{"formula": "Si (111)/TiSi2 interface", "xc": "DFT (r2SCAN)", "interface energy per unit area [J/m^2]": 1.34}
{"formula": "LaErIr2", "sg": "P4/mmm", "case": "(001) surface", "xc": "DFT (PBEsol)", "surface formation energy [J/m^2]": 1.28}